DFT results

Formula & Case & Functional & Remark & Result \\
\hline
Ge$_2$H$_6$ adsorbed on α-cristobalite SiO$_2$(101) with 4.9 × 10¹⁴ single silanols per cm² & coverage 0.61 per nm², intact & ωB97M-V//r2SCAN+rVV10 & the same calculation in r2SCAN+rVV10 missed its lab check & adsorption energy (negative if bound) -0.40 eV \\
C$_2$H$_6$ on an otherwise clean Ru(0001) surface & coverage 0.99 per nm², intact & vdW-DF2 & the same calculation in r2SCAN+rVV10 missed its lab check & adsorption energy (negative if bound) -0.22 eV \\
HfCl4 adsorbed on β-Si3N4(0001) with 6.0 Si-H and 6.0 NH per nm² & coverage 0.67 per nm², intact & HSE06-D3//r2SCAN+rVV10 & not checked against measurements & adsorption energy (negative if bound) -0.89 eV \\
Si(100)-(2×1) with one OH and one H on each dimer (OH all on the same side of the row) and adsorbed H$_2$O & coverage 0.85 per nm², intact & CCSD(T)-corrected RPA+rSE//r2SCAN+rVV10 & not checked against measurements & adsorption energy (negative if bound) -0.62 eV \\
NH$_3$* on Si-terminated PtSi(011) (setting with b < a < c) & - & RPBE//rev-vdW-DF2 & the same calculation in rev-vdW-DF2 missed its lab check & adsorption energy (negative if bound) -0.78 eV \\
CpH/Mo(321) & - & optB88-vdW//rev-vdW-DF2 & the same calculation in rev-vdW-DF2 missed its lab check & adsorption energy (negative if bound) -2.48 eV; formation energy (against CH4(g) and H2(g)) 3.50 eV \\
MoO2Cl2 adsorbed on bare NiSi(010), in the setting Pnma, whose b is the shortest axis & coverage 0.89 per nm², intact & rev-vdW-DF2 & not checked against measurements; may include a relaxation of the slab itself; the thin slab distorts; the surface is metastable, as it has a lower form & adsorption energy (negative if bound) -3.31 eV \\
HCl/Ge(100)-p(2×2), clean surface with buckled dimers & coverage 0.78 per nm², intact & RPBE-D3//r2SCAN+rVV10 & the same calculation in r2SCAN+rVV10 missed its lab check; at best metastable, as a reacted form is lower in r2SCAN+rVV10 & adsorption energy (negative if bound) -0.25 eV \\
CH$_3$ on the bare (001) surface of TiSi$_2$ in the C54 structure & coverage 0.64 per nm², intact & optB88-vdW & not checked against measurements; the thin slab distorts; the surface is metastable, as it has a lower form & adsorption energy (negative if bound) -2.31 eV \\
Hf(NMe2)4 adsorbed on amorphous HfO2 with 6.7 F per nm² & coverage 0.84 per nm², intact & RPA@PBEsol//r2SCAN+rVV10 & not checked against measurements; one small patch, and a learned potential made the glass; the surface is metastable, as it has a lower form & adsorption energy (negative if bound) -2.59 eV \\
TiCl3 adsorbed on Si-terminated TiSi(210) (axes b < c < a) & - & RPBE//rev-vdW-DF2 & the same calculation in rev-vdW-DF2 missed its lab check & adsorption energy (negative if bound) -1.78 eV; formation energy (against Ti(s), HCl(g) and H2(g)) -4.61 eV \\
HfCl$_4$ adsorbed on single-layer WS$_2$ without a substrate & coverage 0.72 per nm², intact & RPA+rSE@PBEsol//r2SCAN+rVV10 & not checked against measurements & adsorption energy (negative if bound) -0.45 eV \\
hexafluoroacetylacetone (enol) adsorbed on hydroxylated wurtzite ZnO(10-10), with 3.0 terminal OH, 3.0 bridging OH and 3.0 H2O per nm² & coverage 0.75 per nm², intact & RPBE-D3//r2SCAN+rVV10 & not checked against measurements; at best metastable, as a reacted form is lower in r2SCAN+rVV10 & adsorption energy (negative if bound) -0.48 eV \\
SiFI3 adsorbed on Si-terminated tetragonal WSi2(112) & - & rev-vdW-DF2 & this method missed its lab check & adsorption energy (negative if bound) -0.76 eV; formation energy (against HF(g), SiH4(g), HI(g) and H2(g)) -3.93 eV \\
AlH(CH$_3$)$_2$ adsorbed on the Al/Rh-terminated RhAl(110) surface & - & r2SCAN+rVV10//rev-vdW-DF2 & the same calculation in rev-vdW-DF2 missed its lab check; a bond is so stretched that an adsorbate may be little more than its pieces & adsorption energy (negative if bound) -2.72 eV; formation energy (against Al(s), CH4(g) and H2(g)) -0.76 eV \\
TiCl$_4$/amorphous InGaZnO$_4$ adsorption system with a bare substrate & coverage 0.86 per nm², intact & HSE06-D3//r2SCAN+rVV10 & not checked against measurements; one small patch, and a learned potential made the glass & adsorption energy (negative if bound) -3.26 eV \\
SiMe2Cl2 adsorbed on amorphous Al2O3 with 7.2 OH per nm² & coverage 0.90 per nm², intact & ωB97M-V//r2SCAN+rVV10 & not checked against measurements; one small patch, and a learned potential made the glass; the surface is metastable, as it has a lower form; at best metastable, as a reacted form is lower in r2SCAN+rVV10 & adsorption energy (negative if bound) -0.75 eV \\
atomic H adsorbed on a free monolayer of MoS2, with one top S in 16 missing & coverage 0.72 per nm² & ωB97M-V//r2SCAN+rVV10 & not checked against measurements & adsorption energy (negative if bound) -3.03 eV; adsorption energy (against half a free H2 molecule) -0.68 eV \\
N2O adsorbed on bare θ-TaN(0001), ending in Ta & coverage 1.12 per nm², intact & r2SCAN+rVV10 & this method missed its lab check; the surface is metastable, as it has a lower form; at best metastable, as a reacted form is lower in r2SCAN+rVV10 & adsorption energy (negative if bound) -3.83 eV \\
SiMe3Cl adsorbed on Si0.5Ge0.5(100)-(2×1), with one H on each dimer atom & coverage 0.82 per nm², intact & r2SCAN+rVV10 in VASP & not checked against measurements; one random arrangement of the alloy & adsorption energy (negative if bound) -0.34 eV \\
Al(CH$_3$)$_2$Cl on CH$_3$-covered, Al-terminated θ-CuAl$_2$(001) (CH$_3$ coverage 6.8 nm⁻²) & 1.46 nm² cell & r2SCAN+rVV10//rev-vdW-DF2 & the same calculation in rev-vdW-DF2 missed its lab check on clean surfaces; the surface itself rearranges & adsorption energy (negative if bound) -0.62 eV \\
MoO$_2$Cl$_2$ on Si-terminated tetragonal MoSi$_2$(112) with 7.3 preadsorbed H atoms per nm² & 1.24 nm² cell & optB88-vdW//rev-vdW-DF2 & the same calculation in rev-vdW-DF2 missed its lab check on clean surfaces; the surface itself rearranges; the layer rearranges into a higher form than its reference, and a lower one may exist; an adsorbed state may be short-lived; it may split as it lands & adsorption energy (negative if bound) -2.59 eV; change in adsorption energy from the clean surface (positive if weaker) 0.43 eV \\
O adatom on a bare Co(0001) slab & coverage 1.19 per nm² & rev-vdW-DF2 & the same calculation in r2SCAN+rVV10 missed its lab check & adsorption energy (negative if bound) -5.83 eV; adsorption energy (against half a free O2 molecule) -2.74 eV \\
clean Cu$_2$O(111) with adsorbed BF$_3$ & coverage 0.81 per nm², intact & RPBE-D3//r2SCAN+rVV10 & not checked against measurements & adsorption energy (negative if bound) -0.92 eV \\